{"formula": "the reaction C2H5* → CH3* + CH2* on Sc/Si-terminated ScSi(010) (axes c < a < b)", "xc": "optB88-vdW//rev-vdW-DF2", "remark": "the same calculation in rev-vdW-DF2 missed its lab check", "activation barrier from the adsorbed reactant [eV]": 2.05}